Simulation summary

compound  space group  case  theory  remark  CBM effective mass [mₑ]
SrCaSi  Pnma  +2% biaxial strain in the (001) plane, other dimensions held  DFT (r2SCAN)  -  0.29
KH2PO3Te  Cm  +2.4% uniaxial strain along [010]  SCAN  -  0.64
ScGa₃B₄O₁₂  R32  -  DFT-PBE  doubtful  7.42
cubic CsPbBr₃  -  under an applied pressure of 4.5 GPa  DFT (LDA)  -  0.14
CaMg3O8  R-3  -  DFT-PBE  -  1.66
BaGeF₄  P4/nmm  -  rev-vdW-DF2  -  0.69
cubic CsGeI₃  Pm3̄m  -  SCAN  -  0.08
Cs₂SnGeBr₆  P4/m  biaxial ε∥ = +0.8%, (100) plane  DFT-PBE  doubtful: the gap is so narrow that the bands may be inverted  0.09
In₅AlP₆  P4̄m2  -2.4% [001] uniaxial strain  WC  -  0.07
GaTe  -  two-dimensional (2D) nanosheet  DFT (r2SCAN)  -  0.30
Hf3SiO8  Immm  -  DFT (r2SCAN)  -  0.88
La₂ScAlO₆  R3̄  +1% [11̄00] uniaxial strain  DFT (r2SCAN)  -  0.93
YSc₂In₃N₆  C2/m  -  DFT-PBEsol  doubtful: the gap is so narrow that the bands may be inverted  0.08
ZnIn₂S₄  I4̄  -  DFT (r2SCAN)  -  0.22
ZnSiO3  Ibam  -  DFT-PBEsol  -  0.46
Sr2HfPbO6  Fm-3m  at 3 GPa  optB88-vdW  doubtful  0.34